DFT results

When Ag2 Ba1 O3 Se1 Si1 [Cmm2, orthorhombic] (+2% biaxial strain parallel to (100)) is calculated with r2SCAN meta-GGA, the strain energy E_s is 3.721 meV per atom and the average of the two in-plane principal stresses (tension taken as positive) is 1.615 GPa.
When Cu3 Ge4 O12 Sr1 [Im3̄, cubic] (-1% biaxial strain parallel to (001)) is calculated with PET-OMat-S (machine-learned potential), the strain energy E_s is 2.465 meV per atom and the average of the two in-plane principal stresses (tension taken as positive) is -4.018 GPa.
We ran PET-OMat-S (machine-learned potential) on rock-salt CdO (+1.6% biaxial strain parallel to (001)) and found that its strain energy E_s is 3.212 meV per atom and its average of the two in-plane principal stresses (tension taken as positive) is 2.305 GPa.
We ran rev-vdW-DF2 on 3R-Lu₂CCl₂ (uniaxial [11̄00] strain of +2%, laterally clamped) and found that its strain energy E_s is 3.559 meV per atom and its uniaxial stress (+ tensile, − compressive) is 2.976 GPa.
When Cu3AsSe4 [I-42m] (+1.8% shear strain between [100] and [001]) is calculated with MACE-MPA-0 (machine-learned potential), the strain energy E_s is 0.449 meV per atom and the shear stress τ is 0.359 GPa.
When Ir3 Te4 [R3̄m, rhombohedral] (-1.6% biaxial strain parallel to (112̄0)) is calculated with PET-OMat-S (machine-learned potential), the strain energy E_s is 3.248 meV per atom and the average of the two in-plane principal stresses (tension taken as positive) is -1.497 GPa.
We ran PET-MAD-S 1.6 (machine-learned potential) on Ag5 Mg1 Sr1 [I4̄m2, tetragonal] (+0.5% biaxial strain parallel to (001)) and found that its strain energy E_s is 0.419 meV per atom and its average of the two in-plane principal stresses (tension taken as positive) is 0.644 GPa.
We ran DFT (PBEsol) on As2 Ca1 Ni2 [P4/nmm, tetragonal] (-4.5% biaxial strain parallel to (001)) and found that its strain energy E_s is 31.41 meV per atom and its average of the two in-plane principal stresses (tension taken as positive) is -6.760 GPa.